## (100) surface of Si$_{0.5}$Ge$_{0.5}$, reconstructed p(2×2) with buckled dimers and initially bare, after adsorbing 9.8 H per square nanometre, in-plane supercell area: 1.23 nm2
r2SCAN+rVV10 results
remark: a rebuilt layer, which a real surface needn't reach; one random arrangement of the alloy
mean net atomic charge (Bader) before modification, surface Ge that gains 1 added H neighbours: 0.00 e
mean atoms-in-molecules (AIM) Bader charge after the modification for surface Ge having 1 added H in its coordination shell: 0.10 e
mean length of the intact back bonds to Ge, Si before the modification (surface Ge bonded to 1 H of the added atoms): 2.491 Å
mean length of the intact back bonds to Ge, Si after the modification (surface Ge bonded to 1 H of the added atoms): 2.415 Å

## SiO$_{2}$(0001) (α-quartz, initially bare, Si-O-Si terminated) after O → 2 Cl substitution at 4.9 sites/nm², in-plane supercell area: 1.44 nm2
r2SCAN+rVV10 results
remark: a rebuilt layer, which a real surface needn't reach
mean net atomic charge (Bader) before modification, surface Si that gains 1 added Cl neighbours: 3.35 e
mean atoms-in-molecules (AIM) Bader charge after the modification for surface Si having 1 added Cl in its coordination shell: 3.30 e
average initial length of the Si–O back bonds left unbroken by the modification, for surface Si atoms that bond to 1 added Cl: 1.611 Å
mean Si–O back-bond length after modification, intact back bonds of surface Si bonded to 1 added Cl: 1.614 Å

## bare Ir(111) following oxygen adsorption, 23.6 × 10¹⁴ cm⁻² O added, in-plane supercell area: 0.76 nm2
r2SCAN+rVV10 results
remark: a rebuilt layer, which a real surface needn't reach; r2SCAN+rVV10's magnetism here may be an artefact
average Bader charge before modification on lifted surface Ir bonded to 4 added O: -0.07 e
mean Bader charge on the modified surface, lifted Ir bonded to 4 added O: 1.40 e
mean Ir–Ir back-bond length before modification (intact bonds, lifted surface Ir bonded to 4 added O): 2.711 Å
average length of the intact Ir–Ir back bonds after surface modification, for a lifted surface Ir bonded to 4 added O: 2.766 Å

## initially bare 4H-SiC(11-20), after adsorbing 3.7 F per nm², 1.07 nm² cell
r2SCAN+rVV10 results
mean net atomic charge (Bader) before modification, surface Si that gains 1 added F neighbours: 2.76 e
mean atoms-in-molecules (AIM) Bader charge after the modification for surface Si having 1 added F in its coordination shell: 3.07 e
average initial length of the Si–C back bonds left unbroken by the modification, for surface Si atoms that bond to 1 added F: 1.796 Å
mean Si–C back-bond length after modification, intact back bonds of surface Si bonded to 1 added F: 1.847 Å

## initially bare α-Al2O3(1-102), after adsorbing 1.6 HBr per nm², 1.22 nm² cell
r2SCAN+rVV10 results
mean net atomic charge (Bader) before modification, surface Al that gains 1 added Br neighbours: 2.58 e
mean atoms-in-molecules (AIM) Bader charge after the modification for surface Al having 1 added Br in its coordination shell: 2.57 e
average initial length of the Al–O back bonds left unbroken by the modification, for surface Al atoms that bond to 1 added Br: 1.869 Å
mean Al–O back-bond length after modification, intact back bonds of surface Al bonded to 1 added Br: 1.962 Å

## HCl-loaded (8.6 per nm²) AlN(10$\bar{1}$0) with one NH$_{2}$ bound to each top Al and one H bound to each top N, in-plane supercell area: 0.93 nm2
r2SCAN+rVV10 results
remark: a rebuilt layer, which a real surface needn't reach
average Bader charge before modification on lifted surface N bonded to 1 added H: -1.55 e
mean Bader charge on the modified surface, lifted N bonded to 1 added H: -1.28 e

## initially clean GaAs(110) with 6.7 adsorbed HBr molecules per nm², in-plane supercell area: 1.35 nm2
r2SCAN+rVV10 results
remark: a rebuilt layer, which a real surface needn't reach
mean net atomic charge (Bader) before modification, surface As that gains 1 added H neighbours: -0.76 e
mean atoms-in-molecules (AIM) Bader charge after the modification for surface As having 1 added H in its coordination shell: -0.29 e
average initial length of the As–Ga back bonds left unbroken by the modification, for surface As atoms that bond to 1 added H: 2.454 Å
mean As–Ga back-bond length after modification, intact back bonds of surface As bonded to 1 added H: 2.441 Å

## tetragonal SrTiO$_{3}$(001) (TiO$_{2}$ termination), clean at the outset, carrying 14.9 adsorbed HCl per nm², in-plane supercell area: 1.21 nm2
r2SCAN+rVV10 results
remark: a rebuilt layer, which a real surface needn't reach
mean net atomic charge (Bader) before modification, surface Ti that gains 1 added Cl neighbours: 2.34 e
mean atoms-in-molecules (AIM) Bader charge after the modification for surface Ti having 1 added Cl in its coordination shell: 2.29 e
average initial length of the Ti–O back bonds left unbroken by the modification, for surface Ti atoms that bond to 1 added Cl: 1.955 Å
mean Ti–O back-bond length after modification, intact back bonds of surface Ti bonded to 1 added Cl: 1.940 Å

## initially bare Ru(10-10), after adsorbing 6.5 F per nm², 0.92 nm² cell
r2SCAN+rVV10 results
remark: its electronic state is in doubt; r2SCAN+rVV10's magnetism here may be an artefact
mean net atomic charge (Bader) before modification, surface Ru that gains 1 added F neighbours: -0.04 e
mean atoms-in-molecules (AIM) Bader charge after the modification for surface Ru having 1 added F in its coordination shell: 0.26 e
⟨d(Ru–Ru)⟩ of the intact back bonds before modification for surface Ru bonded to 1 of the added F atoms: 2.627 Å
final mean length of surviving Ru–Ru back bonds at surface Ru coordinated by 1 added F: 2.627 Å

## diamond(100)-(2×1) with each dimer atom capped by one H, plus 2.0 nm⁻² adsorbed HF, in-plane supercell area: 1.01 nm2
r2SCAN+rVV10 results
remark: a rebuilt layer, which a real surface needn't reach
mean net atomic charge (Bader) before modification, surface C that gains 1 added F neighbours: 0.01 e
mean atoms-in-molecules (AIM) Bader charge after the modification for surface C having 1 added F in its coordination shell: 0.45 e
⟨d(C–C)⟩ of the intact back bonds before modification for surface C bonded to 1 of the added F atoms: 1.566 Å
final mean length of surviving C–C back bonds at surface C coordinated by 1 added F: 1.562 Å

## (010)-oriented NiSi (Pnma axes, b shortest) with 21.3 fluorine atoms per square nanometer adsorbed on its previously bare surface, in-plane supercell area: 1.13 nm2
r2SCAN+rVV10 results
remark: a rebuilt layer, which a real surface needn't reach; the starting surface has a lower form
mean net atomic charge (Bader) before modification, surface Si that gains 3 added F neighbours: 0.29 e
mean atoms-in-molecules (AIM) Bader charge after the modification for surface Si having 3 added F in its coordination shell: 2.57 e
average length of intact back bonds to Ni and Si before modification, for surface Si that bonds to 3 added F: 2.407 Å
mean back-bond length after the modification step for surface silicon bearing 3 added F (intact bonds to nickel and silicon only): 2.555 Å

## Ge(111), with one H on each top Ge atom, after adsorbing 3.2 HCl per nm², 1.25 nm² cell
r2SCAN+rVV10 results
remark: a rebuilt layer, which a real surface needn't reach
mean Bader charge before the modification (lifted surface Ge bonded to 1 Cl and 1 H of the added atoms): 0.31 e
mean Bader charge after the modification (lifted surface Ge bonded to 1 Cl and 1 H of the added atoms): 1.13 e
mean length of the intact back bonds to Ge before the modification (lifted surface Ge bonded to 1 Cl and 1 H of the added atoms): 2.438 Å
mean length of the intact back bonds to Ge after the modification (lifted surface Ge bonded to 1 Cl and 1 H of the added atoms): 2.421 Å

## GeO$_{2}$(110) (rutile, initially clean) + 2.8 HCl(ads) per nm², in-plane supercell area: 1.07 nm2
r2SCAN+rVV10 results
remark: sensitive to the slab's thickness
mean net atomic charge (Bader) before modification, surface O that gains 1 added H neighbours: -1.23 e
mean atoms-in-molecules (AIM) Bader charge after the modification for surface O having 1 added H in its coordination shell: -1.25 e
average initial length of the O–Ge back bonds left unbroken by the modification, for surface O atoms that bond to 1 added H: 1.787 Å
mean O–Ge back-bond length after modification, intact back bonds of surface O bonded to 1 added H: 1.916 Å

## bare Co(0001) following hydrogen adsorption, 14.3 × 10¹⁴ cm⁻² H added, in-plane supercell area: 0.63 nm2
r2SCAN+rVV10 results
mean net atomic charge (Bader) before modification, surface Co that gains 2 added H neighbours: -0.02 e
mean atoms-in-molecules (AIM) Bader charge after the modification for surface Co having 2 added H in its coordination shell: 0.22 e
⟨d(Co–Co)⟩ of the intact back bonds before modification for surface Co bonded to 2 of the added H atoms: 2.442 Å
final mean length of surviving Co–Co back bonds at surface Co coordinated by 2 added H: 2.451 Å

## TiO$_{2}$ (anatase) (001) surface, clean before treatment, with O loss of 5.5 atoms/nm² compensated by 2 F per lost O, in-plane supercell area: 1.28 nm2
r2SCAN+rVV10 results
remark: the starting surface has a lower form
mean net atomic charge (Bader) before modification, surface Ti that gains 1 added F neighbours: 2.33 e
mean atoms-in-molecules (AIM) Bader charge after the modification for surface Ti having 1 added F in its coordination shell: 2.36 e
average initial length of the Ti–O back bonds left unbroken by the modification, for surface Ti atoms that bond to 1 added F: 1.946 Å
mean Ti–O back-bond length after modification, intact back bonds of surface Ti bonded to 1 added F: 1.897 Å

## initially bare Cu2O(111), after adsorbing 7.3 HBr per nm², 1.24 nm² cell
r2SCAN+rVV10 results
remark: a rebuilt layer, which a real surface needn't reach
mean net atomic charge (Bader) before modification, surface Cu that gains 1 added Br neighbours: 0.48 e
mean atoms-in-molecules (AIM) Bader charge after the modification for surface Cu having 1 added Br in its coordination shell: 0.49 e
mean length of the intact back bonds to Cu, O before the modification (surface Cu bonded to 1 Br of the added atoms): 2.363 Å
mean length of the intact back bonds to Cu, O after the modification (surface Cu bonded to 1 Br of the added atoms): 2.491 Å